Crystal & Space group & System & Theory & Result \\
\hline
HfZr4CN4 & Imm2 & +0.75% shear strain between [100] and [001] & LDA & N(E) within ~0.2 eV of E$_F$ 0.305 states/eV per atom \\
NbMoS3Se & P3m1 & +1% uniaxial strain along [1-100], other dimensions held & GFN1-xTB (tight binding) & N(E) within ~0.2 eV of E$_F$ 0.792 states/eV per atom; energy relative to the unstrained structure 0.759 meV/atom; uniaxial stress (tension positive) 1.239 GPa \\
Cu$_3$Co$_3$Mg$_2$C$_2$ & #115 & in the unit cell of Mg$_2$Co$_3$Pt$_3$C$_2$ & LAK & N(E) within ~0.2 eV of E$_F$ 0.274 states/eV per atom; spin polarisation in the vicinity of the Fermi level -63.47 %; maximum local spin moment 1.891 Bohr magnetons \\
AuSn2Sb2 & C222 & -2.25% uniaxial strain along [100] & GGA-PBEsol & N(E) within ~0.2 eV of E$_F$ 0.484 states/eV per atom; energy relative to the unstrained structure 2.041 meV/atom; uniaxial stress (tension positive) -1.244 GPa \\